Simulation summary

| Formula | Symmetry | Case | Theory | Calculated E_g [eV] |
|---|---|---|---|---|
| V₇Ga₂O₆ (vanadium gallium oxide) | C2/m | on the lattice of Ti7Ga2O6 | HSE06 | 0.0 |
| indium bismuthide | P4/nmm | -2% uniaxial strain along [110] | HSE06 | 0.0 |